Computed values

When SnSiO$_{4}$ [P6$_{3}$] (-1% (0001) biaxial strain) is calculated with MACE-MPA-0 (machine-learned potential), the cell volume per atom is 19.4 Å³/atom.
We ran rev-vdW-DF2 on SnMoS$_{4}$ [P$\bar{6}$m2] (+1.2% (0001) biaxial strain) and found that its strain energy is 3.826 meV atom⁻¹ and its mean in-plane stress σ$_{∥}$ (positive = tensile) is 2.580 GPa.
When Cs2LiLuCl6 [Fm-3m] is calculated with DFT (PBEsol), the theoretical band-gap energy is 5.22 eV.
We ran MEAM (force field) on MnFe$_{2}$ [P$\bar{3}$m1] (-4.5% (0001) biaxial strain) (remark: without LO-TO splitting) and found that its highest-frequency Γ mode without LO–TO splitting is 223 cm⁻¹.